Calculated properties

Formula  Symmetry  System  Method  Result
intermetallic V4MoAl  P4/mmm, no. 123  external pressure of 6 GPa  DFT-r2SCAN  cell parameter a 3.047 Å; cell parameter along the c axis 8.713 Å; calculated density 6.705 g/cm3; average nearest-neighbour interatomic distance 2.564 Å; shortest Al–neighbor distance in the first coordination shell 2.631 Å; d_max from Al to its first coordination shell 3.047 Å
In3GaAs2Sb2  C2/m  -  DFT-r2SCAN  cell parameter a 13.81 Å; b-axis lattice constant 4.018 Å; cell parameter along the c axis 7.236 Å; calculated density 6.841 g/cm3; average nearest-neighbour interatomic distance 2.809 Å; β (conventional cell) 102.4 deg